Computed values

a mean-field microkinetic model on RPBE//rev-vdW-DF2 (worse than guessing on published processes) predicts that thermal ALD of Ni2Si on Ni-terminated δ-Ni2Si(100) (axes b < a < c) from Ni(iPr-amd)2, then SiH3Cl (doses: 10 Pa for 2 s then 100 Pa for 10 s, with 5 s purges, iPr-amd: N,N'-diisopropylacetamidinate) (remark: this model missed its lab check; growth from the precursor alone may be false; the model has no sink for the precursor's carbon, so any that stays limits growth; saturation is unsure, as dense layers rebuild the surface; no growth of Ni2Si; that may be false, as this functional puts deposition too far uphill) has a net Ni growth per cycle (100 °C) of 0.00 atoms/nm², a net Si growth per cycle (100 °C) of 0.00 atoms/nm², a net Ni growth per cycle (200 °C) of 0.00 atoms/nm², a net Si growth per cycle (200 °C) of 0.00 atoms/nm², a net Ni growth per cycle (300 °C) of 0.00 atoms/nm² and a net Si growth per cycle (300 °C) of 0.00 atoms/nm². a mean-field microkinetic model on rev-vdW-DF2 (worse than guessing on published processes) gives the thermal ALD cycle NiCl2 → purge → SiH4 → purge for NiSi on the Ni/Si-terminated (111) surface of NiSi (doses: 10 Pa for 2 s then 100 Pa for 10 s, with 5 s purges) (remark: this model missed its lab check; growth from the precursor alone may be false; some by-products' volatility is assumed; by-products leave only because the model's crowding weakens their binding; self-limited growth; the amount may depend on the film's assumed reach; growth may be false, as a reactant would probably just condense) a net Ni growth per cycle (200 °C) of 9.0 atoms/nm² and a net Si growth per cycle (200 °C) of 7.0 atoms/nm². a mean-field microkinetic model on rev-vdW-DF2 (worse than guessing on published processes) predicts that the Ni(iPr-dad)2/purge/Si2H6/purge thermal ALD sequence for NiSi2 on NiSi2(111) (Si termination) (doses: 10 Pa for 2 s then 100 Pa for 10 s, with 5 s purges, iPr-dad: 1,4-diisopropyl-1,4-diazabutadiene) (remark: this model missed its lab check; growth from the precursor alone may be false; the model has no sink for the precursor's carbon, so any that stays limits growth; no growth of NiSi2, with solid Si3N4 favoured; that may be false, as this functional puts deposition too far uphill) has a net Ni growth per cycle (100 °C) of 0.00 atoms/nm² and a net Si growth per cycle (100 °C) of 0.00 atoms/nm².